{"formula": "tetragonal perovskite TiBaO3", "case": "Pt interstitial defect (Pt_i)", "xc": "HSE06 + a hydrogenic model with r2SCAN's band mass", "remark": "the perfect host is probably unstable at 0 K; a lower state may be missing; spin-orbit coupling matters here, and is left out; less sure for a partly filled d or f shell; the host's gap is unsure; this method missed its lab check", "(2+/+) double donor level above the valence band [eV]": 3.35, "(2+/+) double donor level below the conduction band [eV]": 0.00, "(+/0) donor level above the valence band [eV]": 3.35, "(+/0) donor level below the conduction band [eV]": 0.00}
{"formula": "an extra Rh atom in organosilicate glass (SiCOH) with CH2 as a quarter of its bridges", "case": "mean over cells' lowest sites", "xc": "HSE06 on r2SCAN geometries", "remark": "not checked against measurements; the glass is a bond-switching model; inside a band", "(3+/2+) triple donor level above the valence band [eV]": -0.64}
{"formula": "AlInP2", "sg": "P-4m2", "case": "B interstitial defect (B_i)", "xc": "r2SCAN with HSE06 band edges", "remark": "a charge may not be stable; a lower state may be missing", "(-/2-) double acceptor level above the valence band [eV]": 2.16, "(-/2-) double acceptor level below the conduction band [eV]": 0.10}
{"formula": "zinc-blende AlAs", "case": "Al on the As site (AlAs), net spin 1 μB at charge -1 and 0 μB at charge -2", "xc": "DD-r2SCAN", "(-/2-) double acceptor level above the valence band [eV]": 1.75, "(-/2-) double acceptor level below the conduction band [eV]": 0.60}
{"formula": "m-ZrO2", "case": "C replacing O (CO), on the O site with 4 Zr neighbours at a mean 2.21 Å, net spin 1 μB at charge +1 and 0 μB at charge 0, in a metastable form at charge +1", "xc": "HISS", "remark": "one charge is never the lowest (negative U); this method missed its lab check", "(+/0) donor level above the valence band [eV]": 3.55, "(+/0) donor level below the conduction band [eV]": 2.59}
{"formula": "Ti_Mo–V_Te complex in free-standing monolayer 2H-MoTe2", "xc": "dielectric-dependent range-separated hybrid r2SCAN", "remark": "such values missed their lab check", "(2+/+) double donor level above the valence band [eV]": -0.19, "(2+/+) double donor level below the conduction band [eV]": 2.09, "(+2/+1) transition level referenced to vacuum [eV]": -5.59, "(+/0) donor level above the valence band [eV]": 0.51, "(+/0) donor level below the conduction band [eV]": 1.39}
{"formula": "rhombohedral LaAlO3", "sg": "R-3c", "case": "Au on La's site", "xc": "G0W0 from r2SCAN + r2SCAN relaxation energies", "remark": "spin-orbit coupling matters here, and is left out; less sure for a partly filled d or f shell; r2SCAN misplaces the host's 4f levels; the host's gap may be too narrow; not converged with the cell's size; not checked against measurements", "(2-/3-) triple acceptor level above the valence band [eV]": 5.10}
{"formula": "inverse spinel SnZn2O4", "sg": "P4_122", "case": "Na replacing Sn (NaSn)", "xc": "G0W0 from r2SCAN + r2SCAN relaxation energies", "remark": "an unsure finite-size correction; the host's gap may be too narrow; the carriers probably lie mostly on the host's atoms; not converged with the cell's size; not checked against measurements", "(2-/3-) triple acceptor level above the valence band [eV]": 2.15}
{"formula": "single interstitial Mo atom in a-ZrO2", "case": "mean over cells' lowest sites", "xc": "r²SCAN", "remark": "not checked against measurements; a learned potential made the glass; charge or spin leaves the guest in some cells", "(3+/2+) triple donor level above the valence band [eV]": 3.06}
{"formula": "monoclinic HfO2", "sg": "P21/c", "case": "Si on Hf's site next to Ta on Hf's site, in its lowest form at each charge", "xc": "DD-r2SCAN", "remark": "not checked against measurements", "(0/-) acceptor level above the valence band [eV]": 5.50, "dε(0/-1)/dP, referenced to the VBM [meV/GPa]": 41, "d[E_C − ε(0/-1)]/dP [meV/GPa]": -34}
{"formula": "zinc-blende GaSb", "sg": "F-43m", "case": "Br on Sb's site", "xc": "G0W0 from r2SCAN + r2SCAN+rVV10 relaxation energies", "remark": "an unsure finite-size correction; spin-orbit coupling matters here, and is left out; not converged with the cell's size; not checked against measurements", "(2+/+) double donor level above the valence band [eV]": 0.60}
{"formula": "F on Sb's site in free-standing monolayer antimonene (buckled honeycomb)", "xc": "rev-vdW-DF2", "remark": "the same atoms are lower as another defect; such values missed their lab check", "(0/-) acceptor level above the valence band [eV]": 1.24, "(0/-) acceptor level below the conduction band [eV]": -0.02, "(0/-1) transition level referenced to vacuum [eV]": -3.71}
{"formula": "wurtzite AlN", "sg": "P63mc", "case": "Be on Al's site next to interstitial H, net spin 1 μB at charge -1 and 0 μB at charge -2", "xc": "HSE06", "remark": "one charge is never the lowest (negative U); the pair isn't bound at some charges", "(-/2-) double acceptor level above the valence band [eV]": 2.93, "(-/2-) double acceptor level below the conduction band [eV]": 2.66}
{"formula": "monoclinic Ga2O3", "case": "O-In pair (O_i–In_Ga), in its lowest form at each charge", "xc": "r²SCAN", "remark": "the pair may not be bound; not checked against measurements", "(0/2-) transition level above the valence band [eV]": 2.13, "dε(0/-2)/dP, referenced to the VBM [meV/GPa]": 0, "d[E_C − ε(0/-2)]/dP [meV/GPa]": 45}
{"formula": "ZnMgO2", "sg": "Pmc2_1", "case": "W replacing Mg (WMg), an ordered alloy", "xc": "r2SCAN with HSE06 band edges", "remark": "spin-orbit coupling matters here, and is left out; less sure for a partly filled d or f shell; the host's gap may be too narrow", "(2+/+) double donor level above the valence band [eV]": 3.46, "(2+/+) double donor level below the conduction band [eV]": 0.41, "(+/0) donor level above the valence band [eV]": 3.84, "(+/0) donor level below the conduction band [eV]": 0.02}
{"formula": "rutile SnO2", "sg": "P42/mnm", "case": "Ga on Sn's site next to Nb on Sn's site, in its lowest form at each charge", "xc": "HSE06", "remark": "not checked against measurements", "(+/0) donor level above the valence band [eV]": 0.34, "dε(+1/0)/dP, referenced to the VBM [meV/GPa]": -9, "d[E_C − ε(+1/0)]/dP [meV/GPa]": 65}
{"formula": "α-Al2O3", "sg": "R-3c", "case": "As on Al's site, net spin 0 μB at charge 0 and 1 μB at charge -1", "xc": "DD-r2SCAN", "(0/-) acceptor level above the valence band [eV]": 6.90, "(0/-) acceptor level below the conduction band [eV]": 3.25}
{"formula": "tetragonal TiSrO3", "sg": "I4/mcm", "case": "Au replacing Ti (AuTi), net spin 1 μB at charge 0 and 0 μB at charge -1", "xc": "r²SCAN", "remark": "one charge is never the lowest (negative U); depends on the cell's size; may include a distortion of the host itself; this method missed its lab check", "(0/-) acceptor level above the valence band [eV]": 1.34, "(0/-) acceptor level below the conduction band [eV]": 0.96}
{"formula": "MgZn7Se8", "sg": "F-43m", "case": "As on Mg's site, an ordered alloy", "xc": "r2SCAN with HSE06 band edges", "remark": "the host's gap may be too narrow", "(+/0) donor level above the valence band [eV]": 1.86, "(+/0) donor level below the conduction band [eV]": 0.64, "(0/-) acceptor level above the valence band [eV]": 2.25, "(0/-) acceptor level below the conduction band [eV]": 0.25}
{"formula": "cubic ZnTe", "case": "Bi replacing Zn (BiZn)", "xc": "DD-RSH-CAM", "remark": "spin-orbit coupling matters here, and is left out", "(+/0) donor level above the valence band [eV]": 1.64, "(+/0) donor level below the conduction band [eV]": 1.17, "(0/-) acceptor level above the valence band [eV]": 2.05, "(0/-) acceptor level below the conduction band [eV]": 0.75}
{"formula": "C", "sg": "Fd-3m", "case": "B interstitial defect (B_i), net spin 1 μB at charge 0 and 0 μB at charge -1", "xc": "HISS", "remark": "the same atoms are lower as another defect; may be a broken-symmetry spin state; it has rearranged away from the named sites; this method missed its lab check", "(0/-) acceptor level above the valence band [eV]": 3.32, "(0/-) acceptor level below the conduction band [eV]": 2.69}
{"formula": "Al7BN8", "sg": "Cm", "case": "Ir replacing Al (IrAl), an ordered alloy, on the 4b site with 4 N neighbours at a mean 1.90 Å", "xc": "DD-RSH-CAM", "remark": "spin-orbit coupling matters here, and is left out; less sure for a partly filled d or f shell", "(0/-) acceptor level above the valence band [eV]": 3.23, "(0/-) acceptor level below the conduction band [eV]": 2.66, "(-/2-) double acceptor level above the valence band [eV]": 3.97, "(-/2-) double acceptor level below the conduction band [eV]": 1.92, "(2-/3-) triple acceptor level above the valence band [eV]": 4.61, "(2-/3-) triple acceptor level below the conduction band [eV]": 1.28}
{"formula": "rutile GeO2", "case": "Sc replacing Ge (ScGe), in its lowest form at each charge", "xc": "DD-r2SCAN", "remark": "not checked against measurements", "(0/-) acceptor level above the valence band [eV]": 0.87, "dε(0/-1)/dP, referenced to the VBM [meV/GPa]": -5, "d[E_C − ε(0/-1)]/dP [meV/GPa]": 57}
{"formula": "Al2SbAs", "sg": "P-4m2", "case": "Ag replacing Al (AgAl), an ordered alloy", "xc": "G0W0 from r2SCAN + r2SCAN+rVV10 relaxation energies", "remark": "spin-orbit coupling matters here, and is left out; less sure for a partly filled d or f shell; a charge may not be stable; not converged with the cell's size; not checked against measurements", "(-/2-) double acceptor level above the valence band [eV]": 1.12}